Computed values

- clean Ge(001)-2×1, band of the antisymmetric P-H stretch of PH2 bonded to Ge (one mode per cell) at the reacting site after the step PH3(g) → PH2* + H* (at the two atoms of one dimer (bare Ge and bare Ge)), 2.6 nm² cell: PBEsol (remark: not checked against measurements; the product may have lower forms; rough, from few k-points) absolute IR intensity A per cell (E ∥ surface, both directions summed) 4.0 km/mol
- antiferrodistortive STO, vanadium substitutional on Ti, charge -1, spin 1, about C1 symmetry, nucleus: V with 6 O at 1.96 to 2.03 Å, part of the defect and with the most spin: DD-PBE0 on HSE06 geometries (remark: transition-metal guests' couplings missed their lab check; some of the distortion may be the host's own; the orbital term is left out, and may be large) ⁵¹V isotropic HFCC -118 MHz, axial anisotropy (A_∥ − A_iso)/2 of the ⁵¹V hyperfine tensor 47.6 MHz
- monoclinic HfO2 (P21/c), Ba on Hf's site next to N on O's site, charge -1, on the O site with 3 Hf at 2.04 to 2.14 Å, atom: Hf with 6 O at 1.99 to 2.79 Å and 1 N at 2.06 Å, 2.1 Å from the defect: HSE06 ΔSCF on r2SCAN geometries (remark: such values missed their lab check, which had only other elements; the frozen core may make Hf's shifts 10 to 20% too large) E_B(Hf 4f) − E_B(Hf 4f, perfect crystal) -0.42 eV
- the reaction CH3CH2I* → CH2CH2I* + H* on Ru(0001) precovered with 2.5 acac per nm², 1.59 nm² cell, acac: acetylacetonate: harmonic transition-state theory on RPBE//rev-vdW-DF2 (remark: an adsorbed state may be short-lived; the barrier may be too high, as the path starts above the reactants' lowest state) 300 °C reverse rate constant per site at unit coverages, log10(k/s⁻¹) 3.3
- amorphous SiC:H dielectric whose H atomic fraction is 42% (represented by Si40C44H60), reaction Si-C + HBr → Si-Br + H-C of one molecule with one Si-C bond, one site picked for a low TS, d(Si–C) = 1.9 Å, CN(attacked Si) = 4 C, CN(leaving C) = 4 Si, ∠Si–C–Si = 84°, 104°, 136° to the bond: PBE0-D3(BJ) on r2SCAN+rVV10 geometries (remark: barely checked against measurements; the glass is a bond-switching model; probably about 0.2 eV too low, to judge by coupled cluster on molecules; the highest of 2 saddles; the molecule is no longer intact at the start) barrier height from the molecule's lowest-energy configuration adjacent to the bond 0.55 eV
- reactant complex of the gas-phase abstraction Ti(N(CH3)2)2Cl2 + NH2 → Ti(CH3NCH2)(N(CH3)2)Cl2 + NH3, spin doublet: ωB97X-D3(BJ) fragment spin population of reactant 1 0.24
- the gas-phase dissociative ionization e⁻ + TiCl3(hfac) → TiCl3⁺ + hfac + 2 e⁻, hfac: hexafluoroacetylacetonato: PBE0-D3(BJ)//ωB97X-D3(BJ) (remark: not checked against measurements) thermochemical reaction threshold ΔE(0 K) 12.67 eV
- O_i point defect near the interface of a-La2O3 on a-SiO2, a-La2O3, distance to interface 1 = 4.4 Å, q = +2: bonds to 2 La + 1 Si, q = -2: bonds to 2 La + 1 Si: HSE06 (remark: one site in one model; a metastable level; includes a wider rearrangement of the stack; the defect moves or rebonds away from this site; this method missed its lab check; includes rebonding) ΔQ (0/-1) 14.3 amu^½ Å
- nitrided SiO2 on 4H-SiC(11-20), Si atom (bonded to 1 H at 1.78 Å and 4 C at 1.90 to 1.95 Å; bonded to the added H; 6.8 Å into the 4H-SiC from the interface) at interstitial H (charge -1; 6.8 Å into the 4H-SiC from the interface) in a stack: PBEsol ΔSCF on HSE06 geometries (remark: atoms' shifts narrowly missed their lab check; one small model of the interface; the frozen core made Si's shifts 12% too large in test molecules) shift in the silicon 2p core-electron binding energy from its mean inside the pristine 4H-SiC -0.51 eV, Si 2p binding energy shift due to initial-state effects, relative to the line averaged over the 4H-SiC interior before the defect is introduced -0.44 eV, final-state contribution to the Si 2p core-level shift relative to the mean line inside defect-free 4H-SiC -0.07 eV
- amorphous oxide of In and Ga in the atomic ratio 1:5, O atom (neighbours Ga at 1.83 Å (which has 4 O), Ga at 1.88 Å (4 O), Ga at 1.92 Å (4 O); 2.42 Å from the defect) at an O vacancy (charge +2; the missing O was bonded to 3 Ga; nearest metals Ga at 2.2 Å, Ga at 2.6 Å, Ga at 2.9 Å, Ga at 3.1 Å and Ga at 3.1 Å), spectral broadening 1 eV, measured ZnO peak used as the energy calibration standard: LAK with a full core hole on r2SCAN geometries (remark: not checked against measurements; a learned potential made the glass) peak absorption cross section at the oxygen K edge (1st peak out of 2) 1.25 Mb, maximum cross-section σ_max of O K-edge absorption peak 2 of 2 0.35 Mb
- charge-compensated Gd-doped tetragonal Hf0.75Zr0.25O2 (P42/nmc) with Gd on 6.25% of cation sites and vacancies on 1.56% of O sites, fully relaxed, single Hf23Zr7Gd2O63 SQS: PBEsol (remark: not checked against measurements) short lattice constant of the pseudocubic cell 5.070 Å, b_pc (a_pc ≤ b_pc ≤ c_pc) 5.086 Å, longest cell edge in the pseudocubic setting 5.152 Å
- gaseous SbMe2(NiPr2), name: (diisopropylamido)dimethylantimony: r2SCAN-D4//ωB97X-D3(BJ) (remark: not checked against measurements) ionization energy without geometry relaxation 7.08 eV
- rearranged form of fluorinated wurtzite ZnO(10-10), with F, recoil ejection of O from the surface, single trajectory, O bonded to 3 Zn atoms of the slab and 1.73 Å lower than the highest atom, given 7.284 eV of kinetic energy along the outward normal, 1.34 nm² supercell, T = 0 K: r2SCAN molecular dynamics restoring force F acting on the recoiling O atom at 91 fs 0.11 eV/Å
- gas-phase dissociative ionization e⁻ + CoCl2(NCMe) → CoCl2 + MeCN⁺ + 2 e⁻, NCMe: acetonitrile: CCSD(T)//ωB97X-D3(BJ) (remark: not checked against measurements) thermochemical reaction threshold ΔE(0 K) 13.07 eV
- N2H4* → 2 NH2* on F-precovered Rh(111) (11.9 F/nm²), slab cell with a surface area of 1.01 nm²: harmonic transition-state theory on optB88-vdW//rev-vdW-DF2 (remark: the same calculation in rev-vdW-DF2 missed its lab check on clean surfaces' barriers; any barrier to entering the layer is left out) decadic logarithm of the reactive sticking coefficient at 300 °C in the absence of blocking by the layer 0.0
- cubic cadmium telluride, H-vacancy pair (H_i–Va_Te), charge +1, atom: Cd with 1 H at 1.95 Å and 3 Te at 2.84 to 2.96 Å, 1.9 Å from the defect: r²SCAN ground-state partial charge on cadmium from Bader analysis 0.66 e, Δq_Bader(Cd) relative to the pristine bulk 0.06 e